First-principles data

According to r2SCAN, AsSc3Te2 (C2/m) has a mean Bader basin volume (Sc) of 12.1 Å³, a mean Bader basin volume (As) of 31.8 Å³ and a mean Bader basin volume (Te) of 37.5 Å³.
According to r2SCAN, Ba3CoFN2 (P4/mmm) has a mean Bader basin volume (Ba) of 26.3 Å³, a mean Bader basin volume (Co) of 19.1 Å³, a mean Bader basin volume (N) of 18.2 Å³ and a mean Bader basin volume (F) of 15.3 Å³.